Calculated properties

NbZnGa in P4/nmm, No. 129, (100) surface, 5.5 Å film by DFT-HSE06 (remark: doubtful: it includes the strain energy of another functional's geometry) → γ_surf 2.00 J/m^2
NiSeS5F2 in P1, No. 1 by rev-vdW-DF2 → enthalpy of formation -0.57 eV per atom
K3MoSe4 in I-43m by PBEsol+DMFT → calculated bandgap energy 0.00 eV
VW3N4 in Imm2, No. 44, (100) surface, 7.1 Å film by DFT-PBEsol → γ_surf 2.49 J/m^2
Zn5SSe3Te in R3m, No. 160, (11-20) surface, 6.0 Å film by DFT-r2SCAN → γ_surf 0.40 J/m^2
TaNb5As2P4 in P1, No. 1, neutral P vacancy (site 3 of 4), 48-atom cell, from the pure elements by DFT-r2SCAN → ΔEf 4.48 eV
IrNiCu2 in P4mm, (110) surface, 5.5 Å film by HSE12s → workfunction 4.65 eV
Pb2SnSeTe2 in P3m1, No. 156, (11-20) surface, 6.7 Å film by optB86b-vdW (remark: doubtful: it includes the strain energy of another functional's geometry) → γ_surf 0.55 J/m^2
rutile iridium oxide, (101) surface, 12.9 Å film by DFT-HSE06 → near-Fermi-level density of states (DOS, window half-width ≈ 0.2 eV) 0.344 states/eV per atom
double perovskite Ca2AlTaO6, (010) surface, 10.8 Å film by rev-vdW-DF2 → VBM depth below vacuum 6.10 eV
Cs2RhF4Cl2 in I4/mmm, No. 139, neutral native Cl interstitial, 36-atom cell, from the pure elements by DFT-r2SCAN → ΔEf 1.18 eV
Hg3Zn4S7 in I-4m2, No. 119, Te-for-S substitution (site 2 of 4), 1 in 14 by DFT-r2SCAN → unit cell dimension a 3.976 Å, length of lattice vector c 40.23 Å, mean dopant–neighbour distance over the 4 closest atoms 2.668 Å, ΔV_atom/V_atom 2.692 %
HfZr2N in R-3m, No. 166, (11-20) surface, 6.4 Å film by DFT-HSE06 → calculated bandgap energy 0.00 eV
Sr4Mg3, thin film exposing the (110) face, about 9 Å thick, with Zn for the outermost Mg by DFT (LDA) (remark: doubtful) → near-Fermi-level density of states (DOS, window half-width ≈ 0.2 eV) 0.726 states/eV per atom
Ag2TeS2Se in Cmc2_1, No. 36 by DFT-HSE06 → calculated bandgap energy 2.14 eV
Ti4MnIr in P4/mmm by MACE-MPA-0 (machine-learned potential) → single-crystal elastic constant C44 52.27 GPa, νH 0.352, longitudinal wave speed cL in a polycrystal 5.452 km s⁻¹, polycrystalline transverse sound velocity 2.604 km s⁻¹, ΘD (elastic) 354.3 K